HSEsol run on Hg₂ZnS₃ in Cmc2₁, orthorhombic, (010) surface plane, 10.5 Å film finished: electron affinity = 4.6 eV
OFR2 run on beta-mercury sulfide in F-43m, cubic finished: calculated ε(lowest unoccupied) − ε(highest occupied) = 0.000 eV
BEEF-vdW run on Pd₃Au₃Ga₂ in P-62m, hexagonal, (10-10) surface plane, 18.3 Å film finished: work function = 5.0 eV
BEEF-vdW run on LaGa₂ in P6/mmm, hexagonal finished: calculated electronic band gap = 0.0 eV [measured: band gap = 0 eV (a metal, no gap)]